Relaxed structures from a DFT study of Cl on O's site next to Zn on Al's site in Al2O3 (R-3c)

They can include metastable forms and reference structures, such as a clean host or a free molecule. Learned potentials proposed many of the starting structures, and made any amorphous part.

A periodic cell (Al75ClO113Zn, charge +1, net moment 1 μB), relaxed in r2SCAN:
190
Lattice="4.7594 10.9914 -4.332 7.1392 -9.6175 -4.332 -11.8986 -1.3739 -4.332" pbc="T T T"
O -0.734 -1.493 -11.891
O 1.652 0.114 -11.914
O -0.914 1.376 -11.916
Al 0 -0.004 -11.072
Al 0.004 -2.747 -10.569
Al -2.375 1.38 -10.589
Al 2.386 1.371 -10.6
O -4.018 -1.263 -9.751
O 5.494 -1.264 -9.756
O 3.308 0.003 -9.755
O 0.733 1.263 -9.761
O 5.504 1.254 -9.776
O -1.651 2.874 -9.765
O 3.114 2.859 -9.755
O 0.921 4.128 -9.772
O -1.665 5.401 -9.764
O -1.65 -5.384 -9.745
O -3.837 -4.118 -9.742
O 0.918 -4.119 -9.73
O -1.647 -2.859 -9.736
O 3.102 -2.855 -9.745
O 0.729 -1.256 -9.741
O -1.453 0.008 -9.742
O -4.018 1.264 -9.746
O -3.838 4.12 -9.749
Al 0.004 2.747 -8.978
Al 4.777 2.721 -8.956
Al -4.768 -5.484 -8.905
Al -0.001 -5.494 -8.902
Al -2.373 -1.372 -8.905
Al 2.381 -1.37 -8.911
Al 7.144 -1.371 -8.9
Al -4.741 2.745 -8.893
Al -2.384 6.882 -8.911
Al 4.788 -0.029 -8.453
Al 2.362 4.133 -8.45
Al -2.404 4.15 -8.453
Al -4.757 -8.232 -8.417
Al -2.379 -4.12 -8.419
Al 2.367 -4.111 -8.412
Al -4.75 -0.006 -8.417
Al -0.006 0.014 -8.426
Al 9.522 -0.006 -8.402
Al -4.776 8.234 -8.404
O -0.92 -9.616 -7.588
O -3.104 -8.355 -7.586
O -5.491 -6.752 -7.581
O -0.728 -6.761 -7.586
O -3.3 -5.488 -7.58
O 1.455 -5.495 -7.573
O -5.493 -4.232 -7.587
O -0.73 -4.236 -7.573
O 4.019 -4.225 -7.576
O -3.098 -2.637 -7.578
O 1.645 -2.624 -7.568
O 6.405 -2.631 -7.583
O -5.643 -1.397 -7.593
O -0.916 -1.36 -7.568
O 3.841 -1.379 -7.605
O 8.594 -1.369 -7.571
O -3.102 -0.111 -7.578
O 1.658 -0.094 -7.602
O 6.42 -0.112 -7.587
O -5.456 1.496 -7.576
O -0.756 1.536 -7.61
O 4.111 1.493 -7.648
O 8.802 1.487 -7.578
O 6.251 2.747 -7.593
O -3.291 2.766 -7.584
O 1.454 2.761 -7.621
O -5.487 4.011 -7.572
O 4.018 4.005 -7.564
O 8.796 4.013 -7.586
O -0.744 4.108 -7.645
O -7.865 5.598 -7.565
O -3.118 5.619 -7.584
O 1.644 5.61 -7.59
O -5.685 6.861 -7.557
O -0.938 6.899 -7.591
O -3.119 8.141 -7.588
Al 2.519 1.367 -6.869
Al -7.139 -6.863 -6.756
Al -2.381 -6.867 -6.758
Al -2.373 9.619 -6.758
Al 2.382 -6.866 -6.741
Al -4.752 -2.755 -6.749
Al -0.005 -2.749 -6.733
Al 4.756 -2.739 -6.741
Al 9.518 -2.736 -6.733
Al -7.096 1.4 -6.724
Al -2.397 1.373 -6.742
Al 7.173 1.356 -6.741
Al -4.763 5.497 -6.729
Al 4.766 5.501 -6.704
Al 0.001 5.586 -6.748
Al -0.157 2.968 -6.406
Al 2.386 -9.612 -6.265
Al -4.77 -5.488 -6.267
Al -0.002 -5.5 -6.26
Al 4.752 -5.485 -6.252
Al -7.107 -1.369 -6.259
Al -2.392 -1.388 -6.261
Al 2.378 -1.364 -6.25
Al 7.14 -1.377 -6.251
Al -4.747 2.761 -6.251
Al 4.895 2.756 -6.294
Al -2.398 6.878 -6.26
Al 7.135 6.851 -6.252
Al -9.537 2.764 -6.236
Al 2.384 6.864 -6.248
O 3.168 2.78 -5.618
O 3.18 0.133 -5.522
O 3.112 -8.129 -5.417
O 0.913 -6.872 -5.405
O 5.677 -6.868 -5.414
O -1.65 -5.613 -5.408
O 3.105 -5.608 -5.413
O 7.854 -5.596 -5.392
O -8.797 -4.019 -5.412
O -4.038 -4.013 -5.42
O 0.729 -4.032 -5.404
O 5.481 -4.005 -5.417
O -1.463 -2.766 -5.411
O -6.22 -2.746 -5.423
O 3.294 -2.739 -5.413
O -8.795 -1.476 -5.441
O -4.031 -1.491 -5.413
O 0.714 -1.519 -5.387
O 5.49 -1.484 -5.419
O -6.392 0.118 -5.393
O -1.682 0.085 -5.385
O -8.597 1.368 -5.433
O -3.834 1.378 -5.41
Cl 0.854 1.403 -5.362
O 5.71 1.378 -5.428
O -6.405 2.644 -5.416
O -1.687 2.672 -5.439
O -4.039 4.244 -5.409
O 5.515 4.235 -5.415
O 0.713 4.275 -5.445
O -1.467 5.51 -5.421
O 3.302 5.493 -5.403
O 5.485 6.747 -5.401
O 0.725 6.776 -5.421
O 3.092 8.334 -5.384
O 0.916 9.619 -5.409
Al 4.758 -8.243 -4.569
Al -2.399 -4.125 -4.573
Al 2.388 -4.125 -4.571
Al -9.509 0 -4.567
Al -4.753 -0.002 -4.571
Al 4.756 0.013 -4.596
Al -2.401 4.144 -4.564
Al 2.351 4.155 -4.544
Al 4.746 8.219 -4.541
Al -0.168 -0.241 -4.403
Al 2.393 -6.866 -4.095
Al 0.001 -2.843 -4.076
Al -4.765 -2.737 -4.103
Al 4.754 -2.734 -4.094
Al -7.129 1.371 -4.09
Al -2.4 1.381 -4.079
Al -0.015 5.508 -4.088
Al 4.764 5.489 -4.072
Zn 2.408 1.3 -3.596
O 3.833 -4.121 -3.256
O -5.485 -1.261 -3.257
O 4.012 -1.249 -3.26
O -0.939 4.126 -3.254
O 3.835 4.105 -3.265
O 1.643 5.425 -3.256
O 1.645 -5.404 -3.241
O -0.933 -4.161 -3.235
O -3.126 -2.876 -3.244
O 1.642 -2.903 -3.231
O -0.799 -1.394 -3.192
O 1.323 -0.183 -3.163
O -3.307 -0.006 -3.238
O -0.771 1.214 -3.205
O -5.484 1.272 -3.244
O 4.219 1.271 -3.236
O -3.113 2.867 -3.248
O 1.593 2.988 -3.218
Al -2.428 -1.404 -2.374
Al 2.38 -1.433 -2.377
Al -0.038 2.752 -2.393
Al -0.007 -0.033 -1.826
O -1.66 -0.129 -1.056
O 0.738 1.487 -1.088
O 0.91 -1.408 -1.017

A periodic cell (Al75ClO113Zn), relaxed in r2SCAN:
190
Lattice="4.7594 10.9914 -4.332 7.1392 -9.6175 -4.332 -11.8986 -1.3739 -4.332" pbc="T T T"
O -0.734 -1.491 -11.89
O 1.652 0.114 -11.912
O -0.915 1.375 -11.915
Al 0.002 -0.002 -11.068
Al 0.003 -2.745 -10.572
Al -2.378 1.378 -10.588
Al 2.39 1.375 -10.596
O -4.016 -1.262 -9.751
O 5.493 -1.261 -9.756
O 3.308 0.003 -9.758
O 0.734 1.263 -9.763
O 5.499 1.263 -9.766
O -1.649 2.875 -9.766
O 3.114 2.86 -9.759
O -3.839 4.12 -9.751
O 0.923 4.131 -9.774
O -1.666 5.401 -9.766
O -1.65 -5.384 -9.747
O -3.835 -4.116 -9.743
O 0.918 -4.119 -9.735
O -1.646 -2.857 -9.738
O 3.1 -2.855 -9.746
O 0.731 -1.256 -9.738
O -1.452 0.008 -9.742
O -4.017 1.266 -9.742
Al 0.014 2.752 -8.976
Al -4.763 -5.487 -8.908
Al -0.001 -5.495 -8.905
Al -2.372 -1.37 -8.905
Al 2.385 -1.364 -8.902
Al 7.14 -1.374 -8.898
Al -4.752 2.743 -8.899
Al 4.776 2.751 -8.925
Al -2.386 6.881 -8.912
Al -2.407 4.147 -8.455
Al -4.754 -8.233 -8.419
Al -2.376 -4.122 -8.425
Al 2.369 -4.11 -8.416
Al -4.757 -0.01 -8.421
Al 0.006 0.019 -8.418
Al 4.781 -0.016 -8.446
Al 9.52 -0.005 -8.398
Al 2.391 4.126 -8.432
Al -4.775 8.237 -8.408
O -0.919 -9.616 -7.588
O -3.103 -8.353 -7.585
O -5.491 -6.754 -7.582
O -0.727 -6.76 -7.588
O -3.301 -5.489 -7.584
O 1.458 -5.492 -7.58
O -5.49 -4.235 -7.587
O -0.727 -4.234 -7.579
O 4.022 -4.228 -7.581
O -3.095 -2.639 -7.577
O 1.644 -2.626 -7.569
O 6.412 -2.637 -7.586
O -5.634 -1.406 -7.591
O -0.915 -1.358 -7.567
O 3.846 -1.387 -7.613
O 8.595 -1.37 -7.571
O -3.104 -0.113 -7.577
O 1.666 -0.087 -7.59
O 6.418 -0.114 -7.585
O -5.457 1.494 -7.574
O -0.766 1.537 -7.619
O 4.099 1.49 -7.637
O 8.795 1.488 -7.573
O -3.295 2.766 -7.586
O 1.441 2.766 -7.619
O 6.242 2.753 -7.585
O -5.49 4.012 -7.576
O 4.058 4.019 -7.62
O 8.796 4.012 -7.585
O -0.75 4.112 -7.647
O -7.864 5.599 -7.569
O -3.12 5.619 -7.587
O 1.647 5.609 -7.592
O -5.684 6.863 -7.56
O -0.937 6.898 -7.591
O -3.118 8.14 -7.586
Al -7.139 -6.864 -6.757
Al 2.536 1.396 -6.785
Al -2.375 9.621 -6.75
Al -2.38 -6.864 -6.75
Al 2.379 -6.865 -6.739
Al -4.751 -2.759 -6.749
Al -0.005 -2.75 -6.733
Al 4.76 -2.741 -6.745
Al 9.519 -2.744 -6.74
Al -7.102 1.394 -6.727
Al -2.399 1.373 -6.743
Al 7.148 1.372 -6.738
Al -4.765 5.496 -6.733
Al 4.763 5.477 -6.734
Al 0.004 5.583 -6.747
Al -0.152 2.969 -6.415
Al 2.381 -9.611 -6.257
Al -4.768 -5.491 -6.269
Al -0.001 -5.504 -6.261
Al 4.757 -5.489 -6.255
Al -7.106 -1.37 -6.258
Al -2.393 -1.39 -6.26
Al 7.142 -1.373 -6.251
Al -9.536 2.763 -6.265
Al -4.75 2.76 -6.255
Al 4.802 2.768 -6.264
Al -2.398 6.879 -6.259
Al 7.13 6.852 -6.255
Al 2.381 -1.368 -6.25
Al 2.39 6.854 -6.245
O 3.168 0.083 -5.5
O 3.15 2.694 -5.529
O 3.117 -8.132 -5.415
O 0.933 -6.872 -5.428
O 5.678 -6.87 -5.414
O -1.654 -5.607 -5.424
O 3.113 -5.609 -5.416
O 7.856 -5.597 -5.393
O -8.798 -4.02 -5.413
O -4.039 -4.013 -5.421
O 0.731 -4.037 -5.406
O 5.487 -4.008 -5.42
O -1.466 -2.769 -5.414
O 3.298 -2.753 -5.418
O -6.219 -2.748 -5.419
O -8.794 -1.482 -5.432
O -4.031 -1.493 -5.409
O 0.709 -1.531 -5.385
O 5.494 -1.489 -5.419
O -6.388 0.115 -5.385
O -1.69 0.078 -5.379
O -8.595 1.37 -5.43
O -3.836 1.378 -5.411
Cl 0.807 1.383 -5.372
O 5.706 1.378 -5.427
O -6.402 2.642 -5.414
O -1.69 2.672 -5.444
O -4.038 4.244 -5.413
O 5.509 4.238 -5.415
O 0.709 4.272 -5.45
O -1.467 5.511 -5.423
O 3.304 5.483 -5.414
O 5.483 6.748 -5.408
O 0.727 6.775 -5.423
O 3.09 8.332 -5.382
O 0.914 9.618 -5.406
Al 4.759 -8.245 -4.567
Al -2.399 -4.132 -4.574
Al 2.393 -4.131 -4.572
Al -9.507 0.002 -4.572
Al -4.753 -0.003 -4.565
Al 4.751 0.013 -4.596
Al -2.397 4.145 -4.567
Al 2.387 4.072 -4.6
Al 4.747 8.216 -4.546
Al -0.167 -0.251 -4.395
Al 2.389 -6.872 -4.093
Al 0.003 -2.847 -4.078
Al -4.765 -2.738 -4.101
Al 4.756 -2.736 -4.097
Al -7.129 1.371 -4.091
Al -2.401 1.377 -4.079
Al 0.008 5.496 -4.089
Al 4.753 5.483 -4.087
Zn 2.438 1.313 -3.691
O 3.839 -4.122 -3.257
O -5.486 -1.263 -3.251
O 4.018 -1.26 -3.254
O -0.937 4.122 -3.256
O 3.842 4.107 -3.255
O 1.653 5.419 -3.259
O 1.656 -5.398 -3.246
O -0.933 -4.16 -3.24
O -3.128 -2.878 -3.243
O 1.645 -2.901 -3.235
O -0.802 -1.401 -3.189
O 1.323 -0.172 -3.166
O -3.309 -0.009 -3.235
O -0.78 1.209 -3.197
O -5.481 1.27 -3.245
O 4.229 1.252 -3.212
O -3.114 2.865 -3.25
O 1.588 2.977 -3.214
Al -2.43 -1.409 -2.37
Al 2.379 -1.422 -2.385
Al -0.028 2.747 -2.396
Al -0.002 -0.029 -1.829
O -1.659 -0.132 -1.052
O 0.735 1.486 -1.079
O 0.909 -1.407 -1.018
